compound & system & theory & remark & dipolar ⁹³Nb hyperfine coupling T (A∥ = A$_{iso}$ + 2T) [MHz] \\
\hline
beta-Ga$_{2}$O$_{3}$ & Nb atom occupying a Ga lattice site ($\mathrm{Nb_{Ga}}$), charge +1, spin 1/2, on the Ga site with 6 O at a mean 2.00 Å, about Cs symmetry, nucleus: Nb with 6 O at 1.97 to 2.14 Å, part of the defect and with the most spin & DFT-HSE06 & transition-metal guests' couplings missed their lab check; the orbital term is left out, and may be large & -105 \\